DFT results

formula  symmetry  system  theory  remark  result
Bi3AsSe6  Cm, No. 8  two-dimensional crystal, thickness of 2 layers  PBE+D3(BJ)  -  average nearest-neighbour interatomic distance 2.785 Å; thickness d from the bottommost to the topmost atom 16.43 Å; average spacing between adjacent layers 9.466 Å
rock-salt indium mononitride (001)  Fm-3m, No. 225  slab thickness = 9.3 Å  r2SCAN  -  average nearest-neighbour interatomic distance 2.315 Å; extent of the slab's atomic coordinates along the surface normal 6.973 Å; shortest interatomic distance d_min 2.312 Å
Pb3S2Se (10-10)  P-3m1, No. 164  slab thickness = 3.7 Å  PBEsol  -  average nearest-neighbour interatomic distance 2.628 Å; extent of the slab's atomic coordinates along the surface normal 3.260 Å; shortest interatomic distance d_min 2.518 Å
TiAuAg2 (110)  P4/mmm, No. 123  slab thickness = 7.1 Å  PBEsol  -  average nearest-neighbour interatomic distance 2.770 Å; extent of the slab's atomic coordinates along the surface normal 4.842 Å; shortest interatomic distance d_min 2.713 Å
carborundum (SiC)  R3m, No. 160  (11-20) slab, slab thickness = 6.2 Å  PBEsol  -  average nearest-neighbour interatomic distance 1.732 Å; extent of the slab's atomic coordinates along the surface normal 4.758 Å; shortest interatomic distance d_min 1.353 Å
CaLaAlO4 (100)  I4mm, No. 107  slab thickness = 3.7 Å  r2SCAN  -  average nearest-neighbour interatomic distance 2.029 Å; extent of the slab's atomic coordinates along the surface normal 2.529 Å; shortest interatomic distance d_min 1.861 Å
Zr2CN  C2/m  (010) surface, 4.9 Å film  PBE  -  average nearest-neighbour interatomic distance 2.250 Å; extent of the slab's atomic coordinates along the surface normal 3.267 Å; shortest interatomic distance d_min 2.219 Å
Ag2CuSn  P21/m  (010) surface, 6.8 Å film  PBEsol  -  average nearest-neighbour interatomic distance 2.732 Å; extent of the slab's atomic coordinates along the surface normal 4.922 Å; shortest interatomic distance d_min 2.633 Å
ordered PdSe0.5Te0.5 (11-20)  P-6m2, No. 187  slab thickness = 4.1 Å  PBE  -  average nearest-neighbour interatomic distance 2.545 Å; extent of the slab's atomic coordinates along the surface normal 2.819 Å; shortest interatomic distance d_min 2.499 Å
BiCuSeO (100)  P4/nmm, No. 129  slab thickness = 3.9 Å  r2SCAN  -  average nearest-neighbour interatomic distance 2.224 Å; extent of the slab's atomic coordinates along the surface normal 2.084 Å; shortest interatomic distance d_min 2.098 Å
CdGePAs  R3m  (11-20) surface, 4.1 Å film  PBEsol  -  average nearest-neighbour interatomic distance 2.359 Å; extent of the slab's atomic coordinates along the surface normal 3.139 Å; shortest interatomic distance d_min 2.247 Å
SnSiO4  P-421m  (001) surface, 11.9 Å film  PBEsol  -  average nearest-neighbour interatomic distance 1.857 Å; extent of the slab's atomic coordinates along the surface normal 10.36 Å; shortest interatomic distance d_min 1.775 Å
BaMoS4 (001)  I41/a, No. 88  slab thickness = 12.2 Å  r2SCAN  -  average nearest-neighbour interatomic distance 2.355 Å; extent of the slab's atomic coordinates along the surface normal 10.73 Å; shortest interatomic distance d_min 2.179 Å
chromium tetraboride (CrB4)  Immm, No. 71  (110) slab, slab thickness = 9.7 Å  PBEsol  doubtful  average nearest-neighbour interatomic distance 1.775 Å; extent of the slab's atomic coordinates along the surface normal 7.993 Å; shortest interatomic distance d_min 1.641 Å
SnPtS4 (110)  Imma, No. 74  slab thickness = 5.1 Å  PBEsol  -  average nearest-neighbour interatomic distance 2.345 Å; extent of the slab's atomic coordinates along the surface normal 3.079 Å; shortest interatomic distance d_min 2.304 Å
ordered CdS0.5Se0.5 (11-20)  R-3m, No. 166  slab thickness = 7.8 Å  PBEsol  -  average nearest-neighbour interatomic distance 2.574 Å; extent of the slab's atomic coordinates along the surface normal 6.274 Å; shortest interatomic distance d_min 2.542 Å